According to DFT-PBEsol, LiLaAg2 (P4/mmm) (-1.6% uniaxial strain along [110]) has a lattice parameter a of 5.178 angstrom, a length of lattice vector c of 3.324 angstrom, a D$_{calc}$ of 6.739 g cm⁻³, a nearest-neighbor distance averaged over all atoms of 3.077 angstrom, a shortest La nearest-neighbour distance of 3.077 angstrom and a longest La–X distance (X = first-shell neighbor) of 3.709 angstrom.
According to DFT-PBEsol, RbBe2BO3F2 (R32) (-2% uniaxial strain along [0001]) has an avg. transverse strain ε$_{T}$ of 0.153 %.
At the HSE06@PBE level, Ga2AlP2As (P3m1) shows a computed E$_{g}$ (direct) of 2.160 eV.
According to DFT-HSE06, Ba2Mn3As2O2 (I-4m2) (-1% uniaxial strain along [110]) has a computed bandgap energy of 0.00 eV.